Calculated properties

Task: estimate the DFT (PBEsol) result for the band of the Si-O stretch of OH bonded to Si and Zr (one mode per cell) at the reacting site before the step Zr-O-H* + HfCl4 → Zr-O-HfCl3* + HCl (earlier: ZrCl4 binds at O-H and loses Cl as HCl, then H2O replaces the grafted group's Cl with OH, releasing HCl (three times)) on low-cristobalite SiO2(101) (single-silanol coverage: 4.9 nm⁻²) (1.6 nm² per periodic cell) (remark: not checked against measurements; rough, from few k-points).
Answer: infrared band strength per cell, summed over the two in-plane axes 170 km/mol

Task: estimate the result of a collision-limit estimate on ωB97M-V//PBE0-D3(BJ) for the gas-phase reaction [ZnMe(OMe)]2 → 2 ZnMe(OMe) (remark: not checked against measurements).
Answer: log₁₀ of the upper-bound high-pressure-limit rate coefficient in s⁻¹ at 200 °C 1.4, log₁₀ of the upper-bound high-pressure-limit rate coefficient in s⁻¹ at 300 °C 4.4 and log₁₀ of the upper-bound high-pressure-limit rate coefficient in s⁻¹ at 400 °C 6.6

Task: estimate the HSE06 on r2SCAN geometries result for an O atom (bonded to 1 In and 3 Zn; 2.79 Å from the defect) at an O vacancy with one H 4.0 Å away (charge -1; as H on metal; the missing O was bonded to 2 Ga and 2 Zn; the metals nearest to the vacant site are Ga at 1.3 Å, Zn at 1.8 Å, Zn at 2.0 Å, Zn at 3.1 Å and Ga at 3.6 Å) in amorphous 1:3:6 indium-gallium-zinc oxide (remark: such values missed their lab check; a learned potential made the glass; metals trap two of the electrons, and in HSE06 such forms are almost never as stable as charge +1; includes a lasting rearrangement of the glass).
Answer: ¹⁷O NMR quadrupolar coupling parameter C_Q 3.89 MHz

Task: estimate the DFT (PBEsol) result for Co_i in corundum (Al2O3) (most stable configuration on the diffusion path) (remark: the supercell may bias an open shell's anisotropy; not checked against measurements).
Answer: algebraically smallest eigenvalue of Pij, the elastic dipole tensor, in the +3 charge state with EF at the valence-band edge (positive if the crystal expands) 6.3 eV, intermediate principal component of the defect elastic dipole in charge state +3, Fermi energy at the valence-band maximum, positive for a defect that expands the host 6.3 eV and elastic dipole tensor, max. principal value (q = +3, EF at VBM, > 0 for expansion) 40.9 eV

Task: estimate the PBEsol ΔSCF on HSE06+D3(BJ) geometries result for an added Cl atom (bonded to 3 Mo at 2.45 to 2.46 Å; 1.5 Å into the monolayer MoS2 from the interface) at Cl on S's site with added H (charge +2; 0.6 Å into the monolayer MoS2 from the interface) in a stack of a-HfO2-coated MoS2 monolayer (remark: atoms' shifts narrowly missed their lab check; one small model of the interface).
Answer: Cl 2p3/2 core binding energy relative to EV of monolayer MoS2, with one-line calibration to experiment 199.71 eV

Task: estimate the LAK on r2SCAN geometries result for a Zn atom (bonded to 4 O; 1.98 Å from the defect) at an O vacancy (charge +2; the missing O was bonded to 1 In, 1 Ga and 1 Zn; nearest metals Ga at 1.9 Å, Zn at 2.0 Å, In at 2.6 Å, Ga at 3.3 Å and Ga at 3.3 Å) in amorphous 2:1:2 indium-gallium-zinc oxide (remark: such values missed their lab check; a learned potential made the glass; includes a lasting rearrangement of the glass).
Answer: ⁶⁷Zn quadrupole coupling constant (C_Q) -13.6 MHz

Q: What does DLPNO-CCSD(T)/CBS//B3LYP-D4 plus ωB97M-V/SMD solvation give for F⁻ attack on the Si-N bond of SiF2-NH in the SiF2NH(SiH2NH) ring, a silicon nitride cluster model, in water (3 extra explicit H2O, [etchant] = 1 M, associative pathway) (remark: this method missed its lab check; the change with temperature is unreliable; ωB97M-V's Si-N barriers are far below those from measured etch rates)?
A: The lg(k/s⁻¹) per bond from Eyring theory at 80 °C and c(etchant) = 1 mol/L is 6.4.

Task: estimate the hybrid DFT (HSE06) result for Ag_Zn–Na_Zn in wurtzite ZnO (space group P63mc, no. 186) (charge -1, spin 1/2, about Cs symmetry, nucleus: Na with 4 O at 2.17 to 2.25 Å, part of the defect, 2.96 Å from the atom with the most spin) (remark: sensitive to the k-mesh; the isotropic part lacks core polarization).
Answer: A(²³Na) principal component of smallest magnitude -3.21 MHz, principal ²³Na hyperfine coupling constant (intermediate in magnitude) -3.52 MHz and principal ²³Na hyperfine coupling constant (largest in magnitude) -5.03 MHz

Task: estimate the HSE06 ΔSCF on r2SCAN+rVV10 geometries result for a C atom (in C2H5; bonded to 3 H and C) of the adsorbed product of the step ZnEt2 → ZnEt* + Et* on bare AlN (10-10) substrate (1.08 nm⁻² coverage) (remark: not checked against measurements; the product may have lower forms).
Answer: C 1s binding energy shift vs. C bonded to 3 H and C in gas-phase DEZ -0.84 eV

Task: estimate the rev-vdW-DF2 result for atomic F adsorbed on Al/Cu-terminated η2-CuAl(001) (axes b < c < a) (remark: this method missed its lab check on binding energies).
Answer: harmonic-oscillator adsorption free energy at 10 Pa, 200 °C -4.82 eV, harmonic-oscillator adsorption free energy at 10 Pa, 300 °C -4.62 eV and harmonic-oscillator adsorption free energy at 10 Pa, 400 °C -4.41 eV

Task: estimate the r2SCAN+rVV10 in VASP result for Nb ad-cluster of 4 atoms on Al(111) (most stable structure located, not reacted with the substrate) (remark: this method missed its lab check; rests on an intact structure that is metastable against reacting with the surface).
Answer: average binding energy per atom of the supported cluster, free-atom reference (positive = bound) 5.09 eV

Task: estimate the r2SCAN with a full core hole result for an O atom (of a hydroxyl; neighbours Zn at 1.93 Å (which has 4 O), Zn at 1.97 Å (4 O); H at 0.982 Å; 0.98 Å from the defect) at interstitial H (charge +1; as a hydroxyl; nearest metals Zn at 2.4 Å, Zn at 2.6 Å, Zn at 2.6 Å, Zn at 2.8 Å and Zn at 2.9 Å) in amorphous In-Zn-O with In:Zn = 1:5 (1 eV broadening, energies calibrated against the measured ZnO peak) (remark: such values missed their lab check; a learned potential made the glass; includes a lasting rearrangement of the glass).
Answer: oxygen K-edge photoabsorption onset (defined by σ reaching 0.25 Mb) 533.56 eV, normalized first moment of the O K-edge XAS spectrum over 528–548 eV 539.38 eV and energy position E_max of the only O K-edge XAS maximum 537.5 eV